r2SCAN+rVV10 gives AgK<sub>2</sub>S<sub>4</sub>V (Fddd, No. 70) a VB1–VB2 splitting of 0.04 eV.

r²SCAN predicts that Ga<sub>3</sub>Ir<sub>2</sub>Sr<sub>4</sub> (C2/m, No. 12) has a mean atoms-in-molecules (AIM) charge on Sr of 1.20 e, a mean atoms-in-molecules (AIM) charge on Ir of -1.66 e and a mean atoms-in-molecules (AIM) charge on Ga of -0.49 e.